Computed values

With r2SCAN+rVV10, we obtain for the (111) surface plane of Cs4Au intermetallic (space group Cmmm) a surface energy of 0.14 J/m². Calculations on Zn2SnGeN4 (110) (space group Pc) with r2SCAN+rVV10 (remark: may be polar) yield a surface energy of 1.94 J/m². Calculations on the (331) surface of MgTiPt2 (space group Fm-3m) with r²SCAN yield a surface energy of 1.41 J/m². With r²SCAN, we obtain for the (0001) surface plane of rubidium lanthanum oxide (RbLaO2) (space group R-3m) a surface energy of 0.53 J/m². Calculations on the (210) surface plane of KAu2Bi4 intermetallic (space group P42/mnm) with r2SCAN+rVV10 yield a surface energy of 0.50 J/m². Calculations on the (20-21) surface plane of WRh3 intermetallic (space group P63/mmc) with r²SCAN yield a surface energy of 2.82 J/m². With r2SCAN+rVV10, we obtain for TiGe2O6 (100) (space group P42/mnm) a surface energy of 1.31 J/m². Calculations on the (130) surface plane of rubidium manganese telluride (Rb2MnTe2) (space group Ibam) with r²SCAN yield a surface energy of 0.19 J/m². Calculations on Sb3Se4 (11-1) (space group C2/m) with r2SCAN+rVV10 yield a surface energy of 0.20 J/m². Calculations on the (103) surface plane of LaAu4In2 intermetallic (space group I4/mmm) with r²SCAN yield a surface energy of 0.80 J/m². Calculations on the (0001) surface plane of yttrium scandium germanide (Y3Sc2Ge3) (space group P63/mcm) with r²SCAN yield a surface energy of 1.22 J/m². With r²SCAN, we obtain for the (001) surface plane of lithium beryllium arsenide (LiBeAs) (space group P4/nmm) a surface energy of 0.37 J/m².